Simulation summary

## reaction of aqueous Sb(OH)3 with C2H4O2 to form Sb(C2H3O2)(OH)2(H2O), ligand, in any protonation state: acetate
r2SCAN-D4/SMD//B3LYP-D4 with 12 explicit outer waters results
remark: not checked against measurements, and ωB97M-V/SMD's mean absolute error on binding constants is 1.8 log units
log10(Keq) at T = 25 °C: -0.2

## addition of H⁺ and HCO3⁻ to [Ti(OH)4(H2O)2](aq) with loss of H2O to produce [Ti(HCO3)(OH)3(H2O)2](aq), ligand, in any protonation state: carbonate
ωB97M-V/C-PCM//B3LYP-D4 with no outer waters and a literature proton hydration energy results
remark: not checked against measurements, and ωB97M-V/SMD's mean absolute error on binding constants is 8.1 log units
log10(Keq) at T = 25 °C: 9.8

## the aqueous equilibrium [SnCl2(OH)2(H2O)2] + Cl⁻ + H⁺ ⇌ [SnCl3(OH)(H2O)2] + H2O
LC-ωPBE-D3(BJ)/SMD//B3LYP-D4 with no outer waters and a literature proton hydration energy results
remark: not checked against measurements, and ωB97M-V/SMD's mean absolute error on binding constants is 8.1 log units
log10(Keq) at T = 25 °C: 11.2

## aqueous equilibrium [B(OH)4]⁻ + C2H2O4 ⇌ [B(C2O4)(OH)2]⁻ + 2 H2O, ligand, in any protonation state: oxalate
PBE0-D3(BJ)/SMD//B3LYP-D4 with 12 explicit outer waters results
remark: not checked against measurements, and ωB97M-V/SMD's mean absolute error on binding constants is 1.8 log units
log10(Keq) at T = 25 °C: 8.0

## the aqueous equilibrium [Sb(OH)3] + HF ⇌ [SbF(OH)2(H2O)]
PBE0-D3(BJ)/SMD//B3LYP-D4 with 12 explicit outer waters results
remark: not checked against measurements, and ωB97M-V/SMD's mean absolute error on binding constants is 1.8 log units
log10(Keq) at T = 25 °C: 1.9

## aqueous equilibrium [MoO3(OH)]⁻ + C6H6O2 ⇌ [MoO2(C6H4O2)(OH)(H2O)]⁻, ligand, in any protonation state: catecholate
ωB97M-V/SMD//B3LYP-D4 with 12 explicit outer waters results
remark: not checked against measurements, and ωB97M-V/SMD's mean absolute error on binding constants is 1.8 log units
log10(Keq) at T = 25 °C: 0.1
ΔrG° at 25 °C: -0.7 kJ mol⁻¹

## reaction of [TaO(OH)4(H2O)]⁻ with H3PO4 in water to give [Ta(HPO4)(OH)4(H2O)]⁻ and H2O, ligand, in any protonation state: phosphate
PBE0-D3(BJ)/SMD//B3LYP-D4 with 12 explicit outer waters results
remark: not checked against measurements, and ωB97M-V/SMD's mean absolute error on binding constants is 1.8 log units
log10(Keq) at T = 25 °C: 6.1

## reaction of [MoO3(C2H4NO2)(H2O)]⁻ with C2H5NO2 in water to give [MoO3(C2H4NO2)(C2H5NO2)]⁻ and H2O, ligand, in any protonation state: glycinate
ωB97M-V/C-PCM//B3LYP-D4 with no outer waters results
remark: not checked against measurements, and ωB97M-V/SMD's mean absolute error on binding constants is 8.1 log units
log10(Keq) at T = 25 °C: 3.4

## aqueous equilibrium [B(OH)4]⁻ + H3PO4 ⇌ [B(HPO4)(OH)2]⁻ + 2 H2O, ligand, in any protonation state: phosphate
ωB97M-V/SMD//B3LYP-D4 with no outer waters results
remark: not checked against measurements, and ωB97M-V/SMD's mean absolute error on binding constants is 8.1 log units
log10(Keq) at T = 25 °C: 12.2
ΔrG° at 25 °C: -69.5 kJ mol⁻¹

## complexation of aqueous [Hf(HO2)(OH)3(H2O)2] by H2O2 to form [Hf(HO2)2(OH)2(H2O)2] with loss of H2O, ligand, in any protonation state: peroxide
ωB97M-V/SMD//B3LYP-D4 with 12 explicit outer waters plus a DLPNO-CCSD(T) correction found without them results
remark: not checked against measurements, and ωB97M-V/SMD's mean absolute error on binding constants is 1.8 log units
log10(Keq) at T = 25 °C: 0.0

## the aqueous equilibrium [Zr(OH)2(H2O)6]²⁺ + H3PO4 ⇌ [Zr(H2PO4)(OH)(H2O)6]²⁺ + H2O, ligand, in any protonation state: phosphate
PBE0-D3(BJ)/SMD//B3LYP-D4 with 12 explicit outer waters results
remark: not checked against measurements, and ωB97M-V/SMD's mean absolute error on binding constants is 1.8 log units
log10(Keq) at T = 25 °C: 3.5

## complexation of aqueous [Ge(OH)4] by C3H6O3 to form [Ge(C3H4O3)(OH)2(H2O)] with loss of H2O, ligand, in any protonation state: L-lactate
r2SCAN-D4/SMD//B3LYP-D4 with 12 explicit outer waters results
remark: not checked against measurements, and ωB97M-V/SMD's mean absolute error on binding constants is 1.8 log units
log10(Keq) at T = 25 °C: 5.6

## aqueous equilibrium [TeO(OH)2(H2O)2] + Cl⁻ + H⁺ ⇌ [TeCl(OH)3(H2O)2]
ωB97M-V/SMD//B3LYP-D4 with 12 explicit outer waters results
remark: not checked against measurements, and ωB97M-V/SMD's mean absolute error on binding constants is 1.8 log units
log10(Keq) at T = 25 °C: 3.7
ΔrG° at 25 °C: -21.2 kJ mol⁻¹

## the aqueous equilibrium [TaO(OH)3(H2O)2] + C6H6O ⇌ [Ta(C6H5O)(OH)4(H2O)] + H2O, ligand, in any protonation state: phenolate
ωB97M-V/SMD//B3LYP-D4 with 12 explicit outer waters plus a DLPNO-CCSD(T) correction found without them results
remark: not checked against measurements, and ωB97M-V/SMD's mean absolute error on binding constants is 1.8 log units
log10(Keq) at T = 25 °C: -1.6

## complexation of aqueous [TaO(OH)3(H2O)2] by H4SiO4 to form [Ta(H3SiO4)(OH)4(H2O)] with loss of H2O, ligand, in any protonation state: silicate
ωB97M-V/SMD//B3LYP-D4 with 12 explicit outer waters results
remark: not checked against measurements, and ωB97M-V/SMD's mean absolute error on binding constants is 1.8 log units
log10(Keq) at T = 25 °C: 4.1
ΔrG° at 25 °C: -23.1 kJ mol⁻¹

## [NbO(OH)3(H2O)2](aq) + C2H8O7P2 ⇌ [NbO(C2H6O7P2)(OH)(H2O)2](aq) + 2 H2O, ligand, in any protonation state: 1-hydroxyethane-1,1-diphosphonate
r2SCAN-D4/SMD//B3LYP-D4 with no outer waters results
remark: not checked against measurements, and ωB97M-V/SMD's mean absolute error on binding constants is 8.1 log units
log10(Keq) at T = 25 °C: 12.4

## [Ti(OH)4(H2O)2](aq) + C4H7NO4 ⇌ [Ti(C4H5NO4)(OH)2(H2O)](aq) + 3 H2O, ligand, in any protonation state: iminodiacetate
ωB97M-V/SMD//B3LYP-D4 with 12 explicit outer waters plus a DLPNO-CCSD(T) correction found without them results
remark: not checked against measurements, and ωB97M-V/SMD's mean absolute error on binding constants is 1.8 log units
log10(Keq) at T = 25 °C: 15.2

## exchange equilibrium [WO2(C2H3O2)(OH)3]^2- + C2H4O2 <=> [WO2(C2H3O2)2(OH)2]^2- + H2O in aqueous medium, ligand, in any protonation state: acetate
r2SCAN-D4/SMD//B3LYP-D4 with no outer waters results
remark: not checked against measurements, and ωB97M-V/SMD's mean absolute error on binding constants is 8.1 log units
log10(Keq) at T = 25 °C: 3.4

## the aqueous equilibrium [TiOCl3(OH)]²⁻ + Cl⁻ + H⁺ ⇌ [TiOCl4]²⁻ + H2O
r2SCAN-D4/SMD//B3LYP-D4 with no outer waters and a literature proton hydration energy results
remark: not checked against measurements, and ωB97M-V/SMD's mean absolute error on binding constants is 8.1 log units
log10(Keq) at T = 25 °C: 9.2

## exchange equilibrium [MoO4]^2- + C2H5NO2 <=> [MoO3(C2H3NO2)]^2- + H2O in aqueous medium, ligand, in any protonation state: acetohydroxamate
PBE0-D3(BJ)/SMD//B3LYP-D4 with no outer waters results
remark: not checked against measurements, and ωB97M-V/SMD's mean absolute error on binding constants is 8.1 log units
log10(Keq) at T = 25 °C: -0.6

## the aqueous equilibrium [Hf(OH)4(H2O)2] + HCO3⁻ + H⁺ ⇌ [Hf(CO3)(OH)2(H2O)3] + H2O, ligand, in any protonation state: carbonate
PBE0-D3(BJ)/SMD//B3LYP-D4 with 12 explicit outer waters results
remark: not checked against measurements, and ωB97M-V/SMD's mean absolute error on binding constants is 1.8 log units
log10(Keq) at T = 25 °C: 9.2

## complexation of aqueous [Hf(H3SiO4)(OH)3(H2O)2] by H4SiO4 to form [Hf(H3SiO4)2(OH)2(H2O)2] with loss of H2O, ligand, in any protonation state: silicate
r2SCAN-D4/SMD//B3LYP-D4 with 12 explicit outer waters results
remark: not checked against measurements, and ωB97M-V/SMD's mean absolute error on binding constants is 1.8 log units
log10(Keq) at T = 25 °C: 3.3

## complexation of aqueous [MoO2(O2)(H2O)2] by H2O2 to form [MoO(O2)2(H2O)2] with loss of H2O, ligand, in any protonation state: peroxide
r2SCAN-D4/SMD//B3LYP-D4 with 12 explicit outer waters results
remark: not checked against measurements, and ωB97M-V/SMD's mean absolute error on binding constants is 1.8 log units
log10(Keq) at T = 25 °C: 5.9

## [Sn(OH)4(H2O)2](aq) + C2H5NO2 ⇌ [Sn(C2H4NO2)(OH)3(H2O)](aq) + 2 H2O, ligand, in any protonation state: glycinate
PBE0-D3(BJ)/SMD//B3LYP-D4 with 12 explicit outer waters results
remark: not checked against measurements, and ωB97M-V/SMD's mean absolute error on binding constants is 1.8 log units
log10(Keq) at T = 25 °C: 4.4

## complexation of aqueous [MoOF3(OH)(H2O)] by HF to form [MoOF4(H2O)] with loss of H2O
r2SCAN-D4/SMD//B3LYP-D4 with no outer waters results
remark: not checked against measurements, and ωB97M-V/SMD's mean absolute error on binding constants is 8.1 log units
log10(Keq) at T = 25 °C: 1.4

## addition of H⁺ and HSO4⁻ to [TiO(SO4)(H2O)4](aq) with loss of H2O to produce [Ti(SO4)2(H2O)4](aq), ligand, in any protonation state: sulfate
PBE0-D3(BJ)/SMD//B3LYP-D4 with 12 explicit outer waters results
remark: not checked against measurements, and ωB97M-V/SMD's mean absolute error on binding constants is 1.8 log units
log10(Keq) at T = 25 °C: -5.1

## the aqueous equilibrium [WO2Cl(OH)(H2O)2] + Cl⁻ + H⁺ ⇌ [WO2Cl2(H2O)2] + H2O
DLPNO-CCSD(T)/CBS//B3LYP-D4 plus ωB97M-V/SMD solvation with no outer waters and a literature proton hydration energy results
remark: not checked against measurements, and ωB97M-V/SMD's mean absolute error on binding constants is 8.1 log units
log10(Keq) at T = 25 °C: 4.9

## the aqueous equilibrium [MoO3(OH)]⁻ + C2H6O2 ⇌ [MoO3(C2H5O2)]⁻ + H2O, ligand, in any protonation state: ethylene glycol
r2SCAN-D4/SMD//B3LYP-D4 with no outer waters results
remark: not checked against measurements, and ωB97M-V/SMD's mean absolute error on binding constants is 8.1 log units
log10(Keq) at T = 25 °C: -1.1

## complexation of aqueous [Ta(C3H2O4)(OH)3(H2O)] by C3H4O4 to form [Ta(C3H2O4)(C3H3O4)(OH)2(H2O)] with loss of H2O, ligand, in any protonation state: malonate
PBE0-D3(BJ)/SMD//B3LYP-D4 with no outer waters results
remark: not checked against measurements, and ωB97M-V/SMD's mean absolute error on binding constants is 8.1 log units
log10(Keq) at T = 25 °C: -3.1

## the aqueous equilibrium [Sn(OH)4(H2O)2] + NH2OH ⇌ [Sn(NH2OH)(OH)4(H2O)] + H2O, ligand, in any protonation state: hydroxylamine
ωB97M-V/SMD//B3LYP-D4 with no outer waters results
remark: not checked against measurements, and ωB97M-V/SMD's mean absolute error on binding constants is 8.1 log units
log10(Keq) at T = 25 °C: 3.3
ΔrG° at 25 °C: -18.7 kJ mol⁻¹

## exchange equilibrium [HfF2(OH)4]^2- + HF <=> [HfF3(OH)3]^2- + H2O in aqueous medium
LC-ωPBE-D3(BJ)/SMD//B3LYP-D4 with no outer waters results
remark: not checked against measurements, and ωB97M-V/SMD's mean absolute error on binding constants is 8.1 log units
log10(Keq) at T = 25 °C: 12.7

## aqueous equilibrium [TaO(OH)4(H2O)]⁻ + C2H2O4 ⇌ [Ta(C2O4)(OH)4]⁻ + 2 H2O, ligand, in any protonation state: oxalate
ωB97M-V/SMD//B3LYP-D4 with no outer waters results
remark: not checked against measurements, and ωB97M-V/SMD's mean absolute error on binding constants is 8.1 log units
log10(Keq) at T = 25 °C: 18.3
ΔrG° at 25 °C: -104.4 kJ mol⁻¹